Q: What does DFT-PBEsol give for the Cd(In) defect in Ti₅In₂Bi in I4/mmm (substitution level 1/8)?
A: The substitution energy is 0.41 eV.

Task: estimate the PBEsol+D3(BJ) result for Si substituting for Al (site 2 of 2) in Ga2Al3P5 in C2 (1 in 9) (remark: doubtful: it includes the strain energy of another functional's geometry).
Answer: substitution energy 1.44 eV

Task: estimate the SevenNet-0 (machine-learned potential) result for the Te(Sn) defect in antiperovskite Sr₃SnO in Pm3̄m (substitution level 1/8).
Answer: substitution energy -1.14 eV

Q: What does DFT-r2SCAN give for Sn substituting for Ge (6-fold site) in BaGe7P12 in R-3 (1 in 14)?
A: The substitution energy is -0.35 eV.

Q: What does DFT-HSE06 give for Re substituting for W in WMo2Al in P42/mmc (1 in 8)?
A: The substitution energy is -0.31 eV.

Task: estimate the DFT-HSE06 result for the Sn(Al) defect in AuCu3-type UAl₃ (substitution level 1/24) (remark: not the ground state; doubtful).
Answer: substitution energy -0.10 eV

Q: What does r2SCAN+D3(BJ)-ATM give for the I(S) defect (site 5 of 10) in ordered W₀.₈Mo₀.₂S₂ in R3m (substitution level 1/30)?
A: The substitution energy is 2.19 eV.

Q: What does DFT-PBEsol give for the Au(Ge) defect in A15 Nb₃Ge (substitution level 1/8)?
A: The substitution energy is 0.78 eV.

Q: What does BEEF-vdW give for the La(Y) defect in Y₂MnIr₄Si₃ in P4̄m2 (substitution level 1/8) (remark: not the ground state; doubtful: it includes the strain energy of another functional's geometry)?
A: The substitution energy is 0.18 eV.

Task: estimate the DFT-PBEsol result for the Cd(Al) defect (site 2 of 5) in ordered Ga₀.₃₇₅Al₀.₆₂₅As in Pm (substitution level 1/10).
Answer: substitution energy 1.47 eV

Q: What does DFT-HSE06 give for the S(C) defect in La₂Ru₂CGe₂ in C2/m (substitution level 1/4)?
A: The substitution energy is -1.49 eV.

Task: estimate the DFT-r2SCAN result for the Re(W) defect (next to 4 Mo and 4 W) in NbW₂Mo in F4̄3m (substitution level 1/16).
Answer: substitution energy -0.31 eV

Q: What does AM05 give for Ta substituting for Zr in ZrGe in Pnma (1 in 16) (remark: doubtful: it includes the strain energy of another functional's geometry)?
A: The substitution energy is 1.62 eV.

Q: What does DFT-PBEsol give for the Se(S) defect (site 2 of 2) in MgCd₂S₃ in Immm (substitution level 1/15)?
A: The substitution energy is 0.32 eV.

Q: What does DFT (LDA) give for the Ni(Au) defect in TaRuAu in I4mm (substitution level 1/9)?
A: The substitution energy is 0.28 eV.

Q: What does optPBE-vdW give for the Ti(Bi) defect (site 1 of 2) in Bi₃Se₄ in R3̄m (substitution level 1/12) (remark: doubtful: it includes the strain energy of another functional's geometry)?
A: The substitution energy is -0.75 eV.

Q: What does MS0 give for the Zn(C) defect (site 1 of 2) in graphite (C) in P6₃/mmc (substitution level 1/48) (remark: doubtful: it includes the strain energy of another functional's geometry)?
A: The substitution energy is 10.13 eV.

Q: What does DFT-r2SCAN give for Cu substituting for Ru in YRu2Ga2B in P4/mmm (1 in 8)?
A: The substitution energy is 1.57 eV.

Q: What does PET-OMat-S (machine-learned potential) give for the As(S) defect (next to 4 Cd) in ordered Cd₀.₅Zn₀.₅S in Pmm2 (substitution level 1/12)?
A: The substitution energy is 2.12 eV.

Q: What does SevenNet-l3i5 (machine-learned potential) give for the La(Hf) defect in HfSi₂C₃ in Imm2 (substitution level 1/9)?
A: The substitution energy is 1.84 eV.

Task: estimate the r2SCAN+D3(BJ) result for S substituting for I (next to 3 Mg) in Mg2VI6 in P-1 (1 in 24).
Answer: substitution energy 1.09 eV

Q: What does mBEEF give for the Ca(Zn) defect in B1 ZnO (substitution level 1/27) (remark: doubtful: it includes the strain energy of another functional's geometry)?
A: The substitution energy is -3.09 eV.

Task: estimate the DFT-HSE06 result for the C(B) defect in Sc₃TlB in R3̄m (substitution level 1/7) (remark: doubtful: it includes the strain energy of another functional's geometry).
Answer: substitution energy -1.53 eV

Q: What does MACE-MPA-0 (machine-learned potential) give for Br substituting for O (site 4 of 5) in Sr2Ta2O7 in Cmcm (1 in 28)?
A: The substitution energy is 3.72 eV.

Q: What does DFT (LDA) give for the W(Nb) defect in MgNb₂Ir₂ in P4/mbm (substitution level 1/12) (remark: doubtful: it includes the strain energy of another functional's geometry)?
A: The substitution energy is 0.81 eV.

Task: estimate the r2SCAN+rVV10 result for the Se(P) defect (site 4 of 5) in ordered NbAs₀.₁₂₅P₀.₈₇₅ in Amm2 (substitution level 1/14).
Answer: substitution energy 0.49 eV

Task: estimate the r2SCAN+rVV10 result for La substituting for Sr in Sr2Au3Al6 in P31m (1 in 6) (remark: doubtful: it includes the strain energy of another functional's geometry).
Answer: substitution energy -0.66 eV

Task: estimate the DFT-HSE06 result for the Ca(La) defect in La₃TiBi₅ in P6₃/mcm (substitution level 1/12).
Answer: substitution energy 0.88 eV

Q: What does DFT-r2SCAN give for the Sc(Sr) defect in Sr₂OsO₆ in P3̄ (substitution level 1/6)?
A: The substitution energy is -0.95 eV.

Q: What does r2SCAN+rVV10 give for the Ga(Pb) defect (site 2 of 3) in Pb₆CdTe₇ in I4/mmm (substitution level 1/12)?
A: The substitution energy is 1.09 eV.

Q: What does DFT-HSE06 give for Ga substituting for Al (next to 2 Al) in Y3CuAl3 in P-1 (1 in 12)?
A: The substitution energy is -0.58 eV.

Q: What does DFT-PBEsol give for Au substituting for Cu in PtCuZn3 in C2/c (1 in 6)?
A: The substitution energy is -0.09 eV.